The reaction O-H* + SiMe3(OMe) + H2O → O-SiMe3* + MeOH + H2O (first ligand exchange) on α-cristobalite SiO2(101) with 4.9 single Si-OH groups per nm² (surface cell area 1.63 nm²) was studied in RPBE//r2SCAN+rVV10 (remark: not checked against measurements), where its energy of co-adsorbing both molecules ahead of reaction (negative when bound) equals -0.36 eV, its E_rxn (separated products vs. separated reactants) equals -0.09 eV, its reaction energy for the lowest-energy site found, between separated reactants and separated products equals -0.09 eV, its ΔE_rxn from the separated reactants to the adsorbed products, prior to desorption equals -0.33 eV and its combined desorption energy of both gas-phase products equals 0.24 eV.

The etch step (*Si)2(*SiH)SiH + HF(g) + HF(g) → (*Si)2(*SiH)SiF + HF(g) + H2(g) (HF replacing H, with a second HF as the proton's relay) on Si(100)-(2×1), with one H on each dimer atom (1.18 nm² cell) was studied in ωB97M-V//r2SCAN+rVV10 (remark: not checked against measurements), where its joint adsorption energy of both molecules prior to reaction, with negative values for bound states equals -0.50 eV, its reaction energy at infinite separation of both reactants and products equals -0.94 eV, its ΔE_rxn (separated reactants → adsorbed products, before desorption) equals -1.38 eV and its desorption energy of the two gaseous products together equals 0.43 eV.